{"compound": "H diffusion along the Σ7 (21-30)[0001] symmetric tilt grain boundary in hcp Ru", "method": "RPBE", "remark": "the same calculation in r2SCAN missed its lab check", "H_i migration barrier, [0001] direction [eV]": 0.13, "H_i migration barrier, [4-510] direction [eV]": 0.89}
{"compound": "hydrogen diffusion in the Cu lattice", "method": "GGA-PBEsol", "remark": "the same calculation in r2SCAN missed its lab check", "E_mig (interstitial H) [eV]": 0.40}